First-principles data

amorphous SiO2 with 4.1 OH per nm², reaction C6H4N3* + H2O → benzotriazole + OH* at a full inhibitor layer of benzotriazole (bound by benzotriazole + OH* → C6H4N3* + H2O; 2.1 per nm²), 1.45 nm² cell, gas at 10 Pa | transition-state theory on r²SCAN+rVV10 (remark: this method missed its lab check on layers' densities and losses; a higher saddle may lie on the way; one patch of a glass that a learned potential made; the slab has a lower form) | Arrhenius activation energy of the reaction from the adsorbed state at 250 °C: 0.58 eV | log10 of the first-order pre-exponential factor for reaction of the adsorbed species in s⁻¹ at 250 °C: 12.7 | log10 of the forward rate constant from the adsorbed state (s⁻¹) at 250 °C: 7.1 | log10(k$_{rev}$/s⁻¹) at 250 °C: 2.9 | log10 of the reaction probability at 250 °C: -3.6
Al(CH3)3 adsorbed on Al-terminated RuAl(100) precovered with 2.5 acac per nm², 1.61 nm² cell, acac: acetylacetonate | RPBE//rev-vdW-DF2 (remark: the same calculation in rev-vdW-DF2 missed its lab check on clean surfaces) | adsorption energy (negative values indicate binding): 0.17 eV
cubic wolfram [Im$\bar{3}$m, #229], uniaxial strain ⊥ (100), zero transverse strain | r2SCAN meta-GGA (remark: not checked against measurements; in r2SCAN an instability sets in before the peak) | theoretical strength in uniaxial strain, taken at the first true-stress peak: 57.3 GPa | engineering tensile strain at peak stress: 30 % | ideal strength normalized by the longitudinal modulus: 0.101
Si$_{27}$C$_{18}$O$_{45}$H$_{54}$ supercell representing low-k OSG (SiCOH) with 2 terminal methyls per 3 Si, reaction Si-CH3 + HBr → Si-Br + CH4 of one molecule with one Si-CH3 bond, scission of a representative 1.85 Å bond, with 3 O and 1 C around the attacked silicon and 3 H and 1 Si around the leaving carbon, whose other bonds lie 108°, 112° and 113° from it | r²SCAN+rVV10 (remark: barely checked against measurements; the glass is a bond-switching model; probably about 0.2 eV too low, to judge by coupled cluster on molecules; a higher saddle may lie on the way) | ΔE‡ (relative to the separated gas molecule and glass): 1.39 eV | reaction barrier measured from the molecule's most stable state beside the bond: 1.74 eV
hexagonal Rh$_5$Y [P6/mmm, #191] | DFT (PBEsol) (remark: not checked against measurements; the lattice has imaginary phonons at 295 K in one or more functionals) | total Fermi surface area, summed over both spins: 42.9 Å⁻² | average Fermi velocity: 4.20 ×10⁵ m/s | Fermi-level DOS per atom: 1.21 states/(eV atom)
elemental silicon, interstitial Ru atom, most stable geometry for each charge state | HSE06 hybrid DFT | relaxation volume ΔV$_{rel}$ of the 0 charge state: 2.7 Å³ | slope of the defect formation energy versus biaxial strain in the (001) plane (tensile positive) for charge state 0: -21 meV/% | strain derivative of the defect formation energy under uniaxial tension along [110], charge state 0: -10 meV/%
aqueous-phase transformation of octahedral [GaCl(OH)(H$_2$O)$_4$]⁺ (S = 0) into trigonal bipyramidal [GaCl(OH)(H$_2$O)$_3$]⁺ (S = 0), balanced with H2O(l) | ωB97M-V/SMD//B3LYP-D4 with no outer waters (remark: not checked against measurements) | standard Gibbs energy change at 25 °C: -0.8 kJ mol⁻¹
acac_ad + HCOOH_ad → Hacac_ad + HCOO_ad on the (10$\bar{1}$5) surface of Ru, Hacac: acetylacetone (enol), acac: acetylacetonate | harmonic transition-state theory on r²SCAN+rVV10//rev-vdW-DF2 (remark: the same calculation in rev-vdW-DF2 missed its lab check on barriers; the barrier may be too low, as DFT didn't follow the whole path) | log10 of the forward reaction rate per site in s⁻¹ at unit coverages and 200 °C: 9.2 | log10 of the forward reaction rate per site in s⁻¹ at unit coverages and 300 °C: 9.8 | log10 of the forward reaction rate per site in s⁻¹ at unit coverages and 400 °C: 10.1 | base-10 logarithm of the per-site reverse rate constant in s⁻¹ at 300 °C and unit coverages: 4.2